DFT results

When electron transport in double perovskite Sr2CaWO6 in P2_1/c, No. 14 is calculated with r2SCAN + spin-orbit coupling, the Seebeck coefficient α for a doping density of 1e+18/cm³ at 600 K is -704 uV/K, the Seebeck coefficient α for a doping density of 1e+19/cm³ at 600 K is -507 uV/K, the Seebeck coefficient α for a doping density of 1e+20/cm³ at 600 K is -315 uV/K and the Seebeck coefficient α for a doping density of 1e+21/cm³ at 600 K is -149 uV/K.
When Nd(HCO2)3 in R3m is calculated with r²SCAN (remark: signs depend on the cell's orientation), the e15 is -0.16 C m⁻², the e22 is 0.20 C m⁻², the e31 is -0.09 C m⁻² and the e33 is -0.36 C m⁻².